DFT results

Within r²SCAN on HSE06 geometries, an arsenic-for-aluminum substitution in alpha-Al2O3 (R-3c) (charge -1, spin 1/2, about C3 symmetry, nucleus: Al with 6 O at 1.85 to 1.99 Å, 4.63 Å from the atom with the most spin, mean of 3 alike) (remark: the isotropic part lacks core polarization) is found to have an a_iso(²⁷Al) of 3.40 MHz and an axial part b of the aluminum-27 hyperfine interaction (A∥ = A_iso + 2b) of 0.42 MHz.
The vacancy-hydrogen pair (V_Al–H_i) in 2H-AlN (charge 0, spin 1, about Cs symmetry, nucleus: Al with 4 N at 1.84 to 1.92 Å, 4.55 Å from the atom with the most spin) was studied in DFT-HSE06 (remark: the isotropic part lacks core polarization), where its a_iso(²⁷Al) equals -4.17 MHz and its axial part b of the aluminum-27 hyperfine interaction (A∥ = A_iso + 2b) equals 0.50 MHz.